DFT results

With DFT (r2SCAN), we obtain for a complex of interstitial N and an Al monovacancy in Os2Al3 in I4/mmm (empty 2a site of the Al sublattice) (remark: not checked against measurements; a lower pair with a displaced host atom isn't counted; only metastable, as the same atoms are lower as a pair) a formation energy relative to that of N's most stable site (extreme Os-rich limit, where a native defect costs no energy) of 2.77 eV, a formation energy relative to that of N's most stable site (extreme Al-rich limit, where a native defect costs no energy) of 3.83 eV and a formation energy relative to that of N's most stable site (chemical potentials midway between their two extremes) of 3.30 eV.
With DFT (r2SCAN), we obtain for a complex of interstitial N and a Zr monovacancy in ZrAl in Cmcm (remark: not checked against measurements; only metastable, as the same atoms are lower as a pair) a formation energy relative to that of N's most stable site (extreme Zr-rich limit, where a native defect costs no energy) of 3.93 eV, a formation energy relative to that of N's most stable site (extreme Al-rich limit, where a native defect costs no energy) of 2.59 eV and a formation energy relative to that of N's most stable site (chemical potentials midway between their two extremes) of 3.26 eV.